Q: What does r²SCAN give for ScAlN2 (space group Pmc21) (at 600 K)?
A: The heat-carrier mean free path (median) is 30 nm, the median group velocity of heat-carrying phonons is 4.8 km/s and the τ_median of heat-conducting phonons is 6.0 ps.

Q: What does r2SCAN+U give for Mg6VO8 (space group Fm-3m) (remark: has imaginary modes)?
A: The wavenumber of the most imaginary phonon mode is -283 1/cm, the high-frequency edge of the phonon DOS is 718 1/cm and the highest zone-center longitudinal optical phonon frequency is 712 1/cm.

Task: estimate the r²SCAN result for K2Pd3S4 (space group Fddd).
Answer: nearest-neighbour Pd–S distance 2.35 Å and nearest-neighbour K–S distance 3.37 Å

Q: What does r²SCAN give for HfTiSi2O8 (space group I-4m2)?
A: The 1D u_rms(Hf) at 0 K is 0.026 Å, the 1D u_rms(Ti) at 0 K is 0.038 Å, the 1D u_rms(Si) at 0 K is 0.038 Å and the 1D u_rms(O) at 0 K is 0.054 Å.

Q: What does HSE06 + spin-orbit coupling give for holes in BaTiOF4 (space group Pbcm)?
A: The thermopower S with 1e+18 carriers/cm³ at 600 K is 748 μV/K, the thermopower S with 1e+19 carriers/cm³ at 600 K is 550 μV/K, the thermopower S with 1e+20 carriers/cm³ at 600 K is 351 μV/K and the thermopower S with 1e+21 carriers/cm³ at 600 K is 149 μV/K.

Task: estimate the r2SCAN + spin-orbit coupling result for free carriers (electrons) in cubic BZO.
Answer: peak τ-scaled power factor σS²/τ at 300 K 13 ×10¹⁰ W/(m K² s), peak τ-scaled power factor σS²/τ at 600 K 42 ×10¹⁰ W/(m K² s) and peak τ-scaled power factor σS²/τ at 900 K 79 ×10¹⁰ W/(m K² s)

Q: What does HSE give for Ba2BiScO6 (space group Fm-3m)?
A: The high-frequency dielectric constant ε_∞ is 4.33, the refraction index is 2.08, the double refraction is 0.000, the R (below E_g) is 0.123 and the electronic polarizability is 18.5 Å³ per formula unit.

Q: What does r2SCAN + spin-orbit coupling give for free carriers (electrons) in RbAuO2 (space group Cmcm)?
A: The thermopower S with 1e+18 carriers/cm³ at 600 K is -747 μV/K, the thermopower S with 1e+19 carriers/cm³ at 600 K is -549 μV/K, the thermopower S with 1e+20 carriers/cm³ at 600 K is -353 μV/K and the thermopower S with 1e+21 carriers/cm³ at 600 K is -175 μV/K.